Within r2SCAN+U, perovskite RbCoF3 (remark: may be too low, without LO-TO splitting) is found to have a highest phonon frequency of 500 cm-1.
Cr(SeO3)F (P-1) was studied in r2SCAN+U, where its highest phonon frequency equals 959 cm-1, its highest longitudinal phonon frequency at gamma equals 955 cm-1, its mean phonon frequency equals 373 cm-1, its Debye temperature of the mean phonon frequency equals 716 K, its widest phonon gap equals 45 cm-1 and its zero point energy equals 69.4 meV/atom.
Within r2SCAN meta-GGA, La4NS3Cl3 (P63mc) is found to have a highest phonon frequency of 505 cm-1, a highest longitudinal phonon frequency at gamma of 505 cm-1, a mean phonon frequency of 176 cm-1, a Debye temperature of the mean phonon frequency of 338 K, a widest phonon gap of 120 cm-1 and a zero point energy of 32.8 meV/atom.
cristobalite-like GeSe2 (I-42d) was studied in r2SCAN+rVV10, where its highest phonon frequency equals 318 cm-1, its highest longitudinal phonon frequency at gamma equals 305 cm-1, its mean phonon frequency equals 160 cm-1, its Debye temperature of the mean phonon frequency equals 307 K, its widest phonon gap equals 37 cm-1 and its zero point energy equals 29.8 meV/atom.
LaAuTe2 (Pbcm) was studied in r2SCAN+rVV10, where its highest phonon frequency equals 164 cm-1, its mean phonon frequency equals 94 cm-1, its Debye temperature of the mean phonon frequency equals 180 K, its widest phonon gap equals 0 cm-1, its zero point energy equals 17.5 meV/atom and its isochoric specific heat at 298 K equals 0.165 J/(g K).
Within r2SCAN meta-GGA, Ho2Sn2O7 (Fd-3m) is found to have a highest phonon frequency of 774 cm-1, a mean phonon frequency of 344 cm-1, a Debye temperature of the mean phonon frequency of 660 K, a widest phonon gap of 19 cm-1, a zero point energy of 64.0 meV/atom and an isochoric specific heat at 298 K of 0.313 J/(g K).
Within r2SCAN meta-GGA, La2Ni2Zn (Immm) is found to have a highest phonon frequency of 179 cm-1, a mean phonon frequency of 103 cm-1, a Debye temperature of the mean phonon frequency of 197 K, a widest phonon gap of 17 cm-1, a zero point energy of 19.1 meV/atom and an isochoric specific heat at 298 K of 0.265 J/(g K).
Within r2SCAN meta-GGA, ZnMnScS4 (Imma) is found to have a highest phonon frequency of 384 cm-1, a mean phonon frequency of 209 cm-1, a Debye temperature of the mean phonon frequency of 401 K, a widest phonon gap of 6 cm-1, a zero point energy of 38.9 meV/atom and an isochoric specific heat at 298 K of 0.540 J/(g K).
YAuSe2 (Pmn21) was studied in r2SCAN+rVV10, where its highest phonon frequency equals 239 cm-1, its highest longitudinal phonon frequency at gamma equals 239 cm-1, its mean phonon frequency equals 120 cm-1, its Debye temperature of the mean phonon frequency equals 229 K, its widest phonon gap equals 8 cm-1 and its zero point energy equals 22.2 meV/atom.
Mg6GaO8 (Fm-3m) was studied in r2SCAN meta-GGA (remark: may be too low, without LO-TO splitting), where its highest phonon frequency equals 586 cm-1.
Within r2SCAN meta-GGA, FeSbSe (P21/c) is found to have a highest phonon frequency of 348 cm-1, a highest longitudinal phonon frequency at gamma of 348 cm-1, a mean phonon frequency of 201 cm-1, a Debye temperature of the mean phonon frequency of 385 K, a widest phonon gap of 7 cm-1 and a zero point energy of 37.3 meV/atom.
Within r2SCAN+U, Ba3FeSbO7 (I4mm) is found to have a highest phonon frequency of 765 cm-1, a highest longitudinal phonon frequency at gamma of 711 cm-1, a mean phonon frequency of 284 cm-1, a Debye temperature of the mean phonon frequency of 544 K, a widest phonon gap of 11 cm-1 and a zero point energy of 52.8 meV/atom.
LiSrBO3 (P21/c) was studied in r2SCAN meta-GGA, where its highest phonon frequency equals 1366 cm-1, its highest longitudinal phonon frequency at gamma equals 1366 cm-1, its mean phonon frequency equals 472 cm-1, its Debye temperature of the mean phonon frequency equals 906 K, its widest phonon gap equals 292 cm-1 and its zero point energy equals 87.9 meV/atom.
Within r2SCAN+U, Co2GeO3 (P-1) is found to have a highest phonon frequency of 692 cm-1, a highest longitudinal phonon frequency at gamma of 689 cm-1, a mean phonon frequency of 305 cm-1, a Debye temperature of the mean phonon frequency of 585 K, a widest phonon gap of 21 cm-1 and a zero point energy of 56.7 meV/atom.
Within r2SCAN meta-GGA, RbZn4As2P (P4/mmm) (remark: may be too low, without LO-TO splitting) is found to have a highest phonon frequency of 297 cm-1.
Ba2ZrTiN4 (P4mm) was studied in r2SCAN meta-GGA, where its highest phonon frequency equals 821 cm-1, its highest longitudinal phonon frequency at gamma equals 820 cm-1, its mean phonon frequency equals 308 cm-1, its Debye temperature of the mean phonon frequency equals 591 K, its widest phonon gap equals 13 cm-1 and its zero point energy equals 57.3 meV/atom.
Within r2SCAN+rVV10, K2MgZr2Se6 (C2/m) is found to have a highest phonon frequency of 281 cm-1, a highest longitudinal phonon frequency at gamma of 281 cm-1, a mean phonon frequency of 141 cm-1, a Debye temperature of the mean phonon frequency of 270 K, a widest phonon gap of 0 cm-1 and a zero point energy of 26.2 meV/atom.
Within r2SCAN+U, Zn2CoWO6 (R3) is found to have a highest phonon frequency of 841 cm-1, a highest longitudinal phonon frequency at gamma of 838 cm-1, a mean phonon frequency of 340 cm-1, a Debye temperature of the mean phonon frequency of 652 K, a widest phonon gap of 68 cm-1 and a zero point energy of 63.2 meV/atom.
Within r2SCAN+rVV10, BiSbTe3 (R3m) is found to have a highest phonon frequency of 168 cm-1, a highest longitudinal phonon frequency at gamma of 166 cm-1, a mean phonon frequency of 84 cm-1, a Debye temperature of the mean phonon frequency of 162 K, a widest phonon gap of 0 cm-1 and a zero point energy of 15.7 meV/atom.
Within r2SCAN meta-GGA, La6CrGe2S14 (P1) is found to have a highest phonon frequency of 433 cm-1, a highest longitudinal phonon frequency at gamma of 433 cm-1, a mean phonon frequency of 193 cm-1, a Debye temperature of the mean phonon frequency of 370 K, a widest phonon gap of 52 cm-1 and a zero point energy of 35.8 meV/atom.
Within r2SCAN+rVV10, V2MoSe4S2 (P3m1) (remark: has imaginary modes; may be too low, without LO-TO splitting) is found to have a highest phonon frequency of 455 cm-1.
Within r2SCAN meta-GGA, IrPS (P213) is found to have a highest phonon frequency of 492 cm-1, a highest longitudinal phonon frequency at gamma of 475 cm-1, a mean phonon frequency of 308 cm-1, a Debye temperature of the mean phonon frequency of 591 K, a widest phonon gap of 71 cm-1 and a zero point energy of 57.3 meV/atom.
Within r2SCAN meta-GGA, K3GdF6 (P21/c) is found to have a highest phonon frequency of 461 cm-1.
η-carbide-type Ti4Ni2O was studied in r2SCAN meta-GGA, where its highest phonon frequency equals 480 cm-1, its mean phonon frequency equals 248 cm-1, its Debye temperature of the mean phonon frequency equals 475 K, its widest phonon gap equals 111 cm-1, its zero point energy equals 46.1 meV/atom and its isochoric specific heat at 298 K equals 0.471 J/(g K).